First-principles data

With r2SCAN+U+rVV10, we obtain for Rb3Mn2Br4Cl3 in Immm a mean Rb Bader volume of 28.5 Å^3, a mean Mn Bader volume of 11.5 Å^3, a mean Br Bader volume of 39.4 Å^3 and a mean Cl Bader volume of 29.9 Å^3.
With r2SCAN+rVV10, we obtain for HgI2Br8 in C2/m, #12 a mean Hg Bader volume of 25.7 Å^3, a mean I Bader volume of 40.4 Å^3 and a mean Br Bader volume of 35.2 Å^3.
With DFT-r2SCAN, we obtain for Y3Pt4Zn2 in C2/m, #12 a mean Y Bader volume of 14.8 Å^3, a mean Pt Bader volume of 26.4 Å^3 and a mean Zn Bader volume of 14.7 Å^3.
Calculations on NiSb2O4 in P42/mbc with r2SCAN+U yield a mean Ni Bader volume of 8.7 Å^3, a mean Sb Bader volume of 22.0 Å^3 and a mean O Bader volume of 13.3 Å^3.
Calculations on BaBiO(AsO4) in C2/m with DFT-r2SCAN yield a mean Ba Bader volume of 23.0 Å^3, a mean Bi Bader volume of 20.2 Å^3, a mean As Bader volume of 7.8 Å^3 and a mean O Bader volume of 15.2 Å^3.
Calculations on ZrTi5Al3 in P63/mcm, #193 with DFT-r2SCAN yield a mean Zr Bader volume of 17.1 Å^3, a mean Ti Bader volume of 14.0 Å^3 and a mean Al Bader volume of 22.7 Å^3.
Calculations on ScPtGa5 in P4/mmm with DFT-r2SCAN yield a mean Sc Bader volume of 11.3 Å^3, a mean Pt Bader volume of 22.7 Å^3 and a mean Ga Bader volume of 17.4 Å^3.
Calculations on Tl2MnScO6 in P1, #1 with DFT-r2SCAN yield a mean Tl Bader volume of 16.1 Å^3, a mean Mn Bader volume of 8.0 Å^3, a mean Sc Bader volume of 8.3 Å^3 and a mean O Bader volume of 12.5 Å^3.
With DFT-r2SCAN, we obtain for Ta2CAs in P63/mmc a mean Ta Bader volume of 12.5 Å^3, a mean C Bader volume of 11.8 Å^3 and a mean As Bader volume of 20.1 Å^3.
Calculations on RuRh2IrGa4 in R-3m, #166 with DFT-r2SCAN yield a mean Ru Bader volume of 16.3 Å^3, a mean Rh Bader volume of 15.9 Å^3, a mean Ir Bader volume of 18.5 Å^3 and a mean Ga Bader volume of 10.4 Å^3.
Calculations on C5H14Cl4N3Sb in P-1, #2 with r2SCAN+rVV10 yield a mean N Bader volume of 12.6 Å^3, a mean H Bader volume of 6.0 Å^3, a mean Sb Bader volume of 20.8 Å^3, a mean C Bader volume of 8.2 Å^3 and a mean Cl Bader volume of 32.4 Å^3.
Calculations on Sc6AtO12 in R-3, #148 with DFT-r2SCAN yield a mean Sc Bader volume of 8.6 Å^3, a mean At Bader volume of 12.8 Å^3 and a mean O Bader volume of 13.4 Å^3.
With DFT-r2SCAN, we obtain for Ti2V3Co in R-3m a mean Ti Bader volume of 11.3 Å^3, a mean V Bader volume of 14.4 Å^3 and a mean Co Bader volume of 18.3 Å^3.
With r2SCAN+rVV10, we obtain for Cs6AuI2Br3 in C2/m, #12 a mean Cs Bader volume of 41.4 Å^3, a mean Au Bader volume of 54.2 Å^3, a mean I Bader volume of 62.1 Å^3 and a mean Br Bader volume of 49.1 Å^3.
With DFT-r2SCAN, we obtain for Ba2ErBiO6 in C2/m, #12 a mean Ba Bader volume of 23.3 Å^3, a mean Er Bader volume of 12.1 Å^3, a mean Bi Bader volume of 12.0 Å^3 and a mean O Bader volume of 14.3 Å^3.
Calculations on BaYAu in P4/nmm, #129 with DFT-r2SCAN yield a mean Ba Bader volume of 34.8 Å^3, a mean Y Bader volume of 19.5 Å^3 and a mean Au Bader volume of 47.2 Å^3.
Calculations on MgHf2Mo in P4/mmm, #123 with DFT-r2SCAN yield a mean Mg Bader volume of 8.8 Å^3, a mean Hf Bader volume of 22.8 Å^3 and a mean Mo Bader volume of 25.9 Å^3.
With DFT-r2SCAN, we obtain for Ag4Te in I4/m a mean Ag Bader volume of 18.3 Å^3 and a mean Te Bader volume of 26.0 Å^3.
With DFT-r2SCAN, we obtain for Ca4ZnIn3 in P4/mmm, #123 a mean Ca Bader volume of 15.6 Å^3, a mean Zn Bader volume of 34.4 Å^3 and a mean In Bader volume of 40.6 Å^3.
Calculations on Pd12CuZn3 in P4/mmm, #123 with DFT-r2SCAN yield a mean Pd Bader volume of 15.5 Å^3, a mean Cu Bader volume of 11.2 Å^3 and a mean Zn Bader volume of 11.1 Å^3.
With r2SCAN+rVV10, we obtain for Au2NpBr6 in C2/c, #15 a mean Au Bader volume of 27.8 Å^3, a mean Np Bader volume of 19.8 Å^3 and a mean Br Bader volume of 35.3 Å^3.
With DFT-r2SCAN, we obtain for Zr5VSb2 in I4/mcm, #140 a mean Zr Bader volume of 18.1 Å^3, a mean V Bader volume of 20.9 Å^3 and a mean Sb Bader volume of 31.3 Å^3.
Calculations on Nb2IrZn in Pmmm, #47 with DFT-r2SCAN yield a mean Nb Bader volume of 14.3 Å^3, a mean Ir Bader volume of 20.2 Å^3 and a mean Zn Bader volume of 14.3 Å^3.
Calculations on K2Fe(TeO4)2·2H2O in P-1 with r2SCAN+U yield a mean K Bader volume of 19.9 Å^3, a mean Fe Bader volume of 9.7 Å^3, a mean H Bader volume of 1.8 Å^3, a mean Te Bader volume of 12.8 Å^3 and a mean O Bader volume of 17.7 Å^3.
With DFT-r2SCAN, we obtain for NpOsPN in P4/nmm a mean Np Bader volume of 17.7 Å^3, a mean Os Bader volume of 17.5 Å^3, a mean P Bader volume of 16.3 Å^3 and a mean N Bader volume of 11.9 Å^3.
Calculations on Ca2MnN3 in Cmce with DFT-r2SCAN yield a mean Ca Bader volume of 12.4 Å^3, a mean Mn Bader volume of 8.1 Å^3 and a mean N Bader volume of 16.0 Å^3.
Calculations on BiPd2F11 in I4/mcm, #140 with DFT-r2SCAN yield a mean Bi Bader volume of 16.0 Å^3, a mean Pd Bader volume of 10.5 Å^3 and a mean F Bader volume of 13.7 Å^3.
Calculations on LaMgFeAl2 in P4/mmm with DFT-r2SCAN yield a mean La Bader volume of 26.1 Å^3, a mean Mg Bader volume of 8.1 Å^3, a mean Fe Bader volume of 37.0 Å^3 and a mean Al Bader volume of 16.8 Å^3.
Calculations on ordered BaIn1.5Al2.5 in P-4m2, #115 with DFT-r2SCAN yield a mean Ba Bader volume of 27.9 Å^3, a mean In Bader volume of 30.1 Å^3 and a mean Al Bader volume of 22.7 Å^3.
With DFT-r2SCAN, we obtain for GdScGe in I4/mmm, #139 a mean Gd Bader volume of 21.3 Å^3, a mean Sc Bader volume of 14.9 Å^3 and a mean Ge Bader volume of 33.9 Å^3.
With DFT-r2SCAN, we obtain for Zr3ZnC in Cmmm, #65 a mean Zr Bader volume of 16.8 Å^3, a mean Zn Bader volume of 25.6 Å^3 and a mean C Bader volume of 15.0 Å^3.
With DFT-r2SCAN, we obtain for SrSc2S4 in Cmcm, #63 a mean Sr Bader volume of 18.0 Å^3, a mean Sc Bader volume of 10.2 Å^3 and a mean S Bader volume of 28.4 Å^3.